First-principles data

At the PBE0-D3(BJ)//ωB97X-D3(BJ) level, the gas-phase dissociative ionization e⁻ + SiMe3(OMe) → SiMe2(OMe) + CH3⁺ + 2 e⁻ (remark: not checked against measurements) shows a thermodynamic energy threshold E<sub>thr</sub> at 0 K of 13.82 eV.
According to B2GP-PLYP-D3(BJ)//ωB97X-D3(BJ), the gas-phase dissociative electron attachment e⁻ + GeH4 → GeH3⁻ + H (remark: not checked against measurements) has a thermodynamic energy threshold E<sub>thr</sub> at 0 K of 2.00 eV.
At the r²SCAN-D4//ωB97X-D3(BJ) level, the gas-phase dissociative ionization e⁻ + GeCl4(NMe3) → GeCl4 + NMe3⁺ + 2 e⁻ (remark: not checked against measurements) shows a thermodynamic energy threshold E<sub>thr</sub> at 0 K of 7.70 eV.
At the ωB97M-V//ωB97X-D3(BJ) level, the gas-phase dissociative electron attachment e⁻ + HfCp(NMe2)2 → HfCp(NMe2)⁻ + NMe2 (remark: not checked against measurements) shows a thermodynamic energy threshold E<sub>thr</sub> at 0 K of 3.60 eV.
According to ωB97M-V//ωB97X-D3(BJ), the gas-phase dissociative electron attachment e⁻ + SiHBr2 → SiHBr⁻ + Br (remark: not checked against measurements) has a thermodynamic energy threshold E<sub>thr</sub> at 0 K of 1.27 eV.
At the ωB97M-V//ωB97X-D3(BJ) level, NH<sub>2</sub>⁻ formation from GeCl<sub>2</sub>(NH<sub>2</sub>)<sub>2</sub> by gas-phase DEA with loss of neutral GeCl<sub>2</sub>(NH<sub>2</sub>) (remark: not checked against measurements) shows a thermodynamic energy threshold E<sub>thr</sub> at 0 K of 2.93 eV.
According to r²SCAN-D4//ωB97X-D3(BJ), the WO<sub>2</sub>⁺ + H + 2e⁻ channel in electron ionization of gaseous WO<sub>2</sub>H (remark: not checked against measurements) has a thermodynamic energy threshold E<sub>thr</sub> at 0 K of 12.03 eV.
At the CCSD(T)//ωB97X-D3(BJ) level, the dissociative (e,2e) reaction of gas-phase PdOCl leading to neutral PdO and the Cl⁺ ion (remark: not checked against measurements) shows a thermodynamic energy threshold E<sub>thr</sub> at 0 K of 16.02 eV.
At the PBE0-D3(BJ)//ωB97X-D3(BJ) level, the gas-phase ion-pair formation e⁻ + Si(tBu)F2 → SiF2⁻ + tBu⁺ + e⁻ (remark: not checked against measurements) shows a thermodynamic energy threshold E<sub>thr</sub> at 0 K of 7.76 eV.
At the ωB97M-V//ωB97X-D3(BJ) level, the gas-phase dissociative electron attachment e⁻ + IrCp(cod) → Ir(cod)⁻ + Cp (cod: 1,5-cyclooctadiene) (remark: not checked against measurements) shows a thermodynamic energy threshold E<sub>thr</sub> at 0 K of 4.68 eV.
At the ωB97M-V//ωB97X-D3(BJ) level, the dissociative (e,2e) reaction of gas-phase MoF<sub>3</sub>(NH<sub>2</sub>) leading to neutral MoF<sub>2</sub>(NH<sub>2</sub>) and the F⁺ ion (remark: not checked against measurements) shows a thermodynamic energy threshold E<sub>thr</sub> at 0 K of 22.00 eV.
According to r²SCAN-D4//ωB97X-D3(BJ), the gas-phase dissociative ionization e⁻ + SiMe2(iPr) → SiMe2 + iPr⁺ + 2 e⁻ (remark: not checked against measurements) has a thermodynamic energy threshold E<sub>thr</sub> at 0 K of 9.83 eV.
According to r²SCAN-D4//ωB97X-D3(BJ), the gas-phase DI process e⁻ + Mo(CO)₂(PF₃) → 2e⁻ + Mo(CO)(PF₃)⁺ + CO (remark: not checked against measurements; a ground state's spin is unsure) has a thermodynamic energy threshold E<sub>thr</sub> at 0 K of 10.06 eV.
According to r²SCAN-D4//ωB97X-D3(BJ), the gas-phase dissociative electron attachment e⁻ + Zr(NH2)(NMe2)2 → Zr(NH2)(NMe2) + NMe2⁻ (remark: not checked against measurements; a ground state's spin is unsure) has a thermodynamic energy threshold E<sub>thr</sub> at 0 K of 3.43 eV.
At the CCSD(T)//ωB97X-D3(BJ) level, the gas-phase ion-pair formation e⁻ + Se(OH)(OEt) → Se(OEt)⁺ + OH⁻ + e⁻ (remark: not checked against measurements) shows a thermodynamic energy threshold E<sub>thr</sub> at 0 K of 9.70 eV.
According to B2GP-PLYP-D3(BJ)//ωB97X-D3(BJ), OH⁻ formation from MgBr(OH) by gas-phase DEA with loss of neutral MgBr (remark: not checked against measurements) has a thermodynamic energy threshold E<sub>thr</sub> at 0 K of 2.82 eV.
According to ωB97M-V//ωB97X-D3(BJ), the dissociative (e,2e) reaction of gas-phase SiBrI<sub>3</sub> leading to neutral SiBrI<sub>2</sub> and the I⁺ ion (remark: not checked against measurements) has a thermodynamic energy threshold E<sub>thr</sub> at 0 K of 13.15 eV.
According to ωB97M-V//ωB97X-D3(BJ), the gas-phase dissociative electron attachment e⁻ + GeCl2Br2 → GeClBr2 + Cl⁻ (remark: not checked against measurements) has a thermodynamic energy threshold E<sub>thr</sub> at 0 K of 0.09 eV.
At the B2GP-PLYP-D3(BJ)//ωB97X-D3(BJ) level, the gas-phase DEA reaction CoI(CO)<sub>3</sub> + e⁻ → Co(CO)<sub>3</sub> + I⁻ (remark: not checked against measurements; a ground state's spin is unsure; spin-contaminated) shows a thermodynamic energy threshold E<sub>thr</sub> at 0 K of -0.22 eV.
According to ωB97M-V//ωB97X-D3(BJ), dissociative electron ionisation of isolated NbF<sub>4</sub>(NCO) (products: NbF<sub>4</sub>, NCO⁺, 2 e⁻) (remark: not checked against measurements) has a thermodynamic energy threshold E<sub>thr</sub> at 0 K of 15.40 eV.
At the B2GP-PLYP-D3(BJ)//ωB97X-D3(BJ) level, the gas-phase DEA reaction HfCl<sub>3</sub>(NSi<sub>2</sub>H<sub>6</sub>) + e⁻ → HfCl<sub>2</sub>(NSi<sub>2</sub>H<sub>6</sub>) + Cl⁻ (remark: not checked against measurements) shows a thermodynamic energy threshold E<sub>thr</sub> at 0 K of 1.83 eV.
At the PBE0-D3(BJ)//ωB97X-D3(BJ) level, the gas-phase dissociative ionization e⁻ + GeCl3(NMe2) → GeCl2(NMe2)⁺ + Cl + 2 e⁻ (remark: not checked against measurements) shows a thermodynamic energy threshold E<sub>thr</sub> at 0 K of 11.10 eV.
According to r²SCAN-D4//ωB97X-D3(BJ), the gas-phase dissociative ionization e⁻ + Ru(EtCp)Et(CO) → RuEt(CO)⁺ (rearranged) + EtCp + 2 e⁻ (remark: not checked against measurements; a ground state's spin is unsure) has a thermodynamic energy threshold E<sub>thr</sub> at 0 K of 10.90 eV.
According to r²SCAN-D4//ωB97X-D3(BJ), electron-impact ion-pair formation from gas-phase WBr<sub>2</sub> giving WBr⁺ and Br⁻ (remark: not checked against measurements) has a thermodynamic energy threshold E<sub>thr</sub> at 0 K of 8.47 eV.
At the ωB97M-V//ωB97X-D3(BJ) level, the Ir(CO)<sub>2</sub>⁺ + Br + 2e⁻ channel in electron ionization of gaseous IrBr(CO)<sub>2</sub> (remark: not checked against measurements; a ground state's spin is unsure) shows a thermodynamic energy threshold E<sub>thr</sub> at 0 K of 11.65 eV.
At the CCSD(T)//ωB97X-D3(BJ) level, the gas-phase dissociative ionization e⁻ + GeMe2(NH2) → GeMe(NH2) + CH3⁺ + 2 e⁻ (remark: not checked against measurements) shows a thermodynamic energy threshold E<sub>thr</sub> at 0 K of 11.27 eV.
According to B2GP-PLYP-D3(BJ)//ωB97X-D3(BJ), the gas-phase dissociative electron attachment e⁻ + SnH2I → SnH2⁻ + I (remark: not checked against measurements) has a thermodynamic energy threshold E<sub>thr</sub> at 0 K of 0.63 eV.
According to r²SCAN-D4//ωB97X-D3(BJ), the gas-phase ion-pair formation e⁻ + AlHFCl → AlHF⁺ + Cl⁻ + e⁻ (remark: not checked against measurements) has a thermodynamic energy threshold E<sub>thr</sub> at 0 K of 9.35 eV.
At the CCSD(T)//ωB97X-D3(BJ) level, the gas-phase dissociative electron attachment e⁻ + AsMe2(NHMe) → AsMe2 + NHMe⁻ (remark: not checked against measurements) shows a thermodynamic energy threshold E<sub>thr</sub> at 0 K of 2.28 eV.
According to CCSD(T)//ωB97X-D3(BJ), the polar dissociation of an isolated AlH(SiH<sub>3</sub>) molecule to AlH⁺ and SiH<sub>3</sub>⁻ by electron impact (remark: not checked against measurements) has a thermodynamic energy threshold E<sub>thr</sub> at 0 K of 8.41 eV.
According to PBE0-D3(BJ)//ωB97X-D3(BJ), the Se⁻ + I channel of DEA to gaseous SeI (remark: not checked against measurements) has a thermodynamic energy threshold E<sub>thr</sub> at 0 K of 0.13 eV.
According to r²SCAN-D4//ωB97X-D3(BJ), the gas-phase dissociative ionization e⁻ + CF3CH=CF2 → CF3CCF2 + H⁺ + 2 e⁻ (parent molecule: 1,1,3,3,3-pentafluoropropene) has a thermodynamic energy threshold E<sub>thr</sub> at 0 K of 18.43 eV.